First-principles data

At the MACE-MPA-0 (machine-learned potential) level, Ga4N2AsSb [P3m1, #156] shows a min. optical phonon freq. at Γ (imag. as negative) of 28.50 1/cm.
At the SevenNet-l3i5 (machine-learned potential) level, Pt3GeS4 [Pmm2, #25] (remark: doubtful: it relaxed to a cell whose proportions differ from the given one's by over 8%) shows a min. optical phonon freq. at Γ (imag. as negative) of -26.39 1/cm.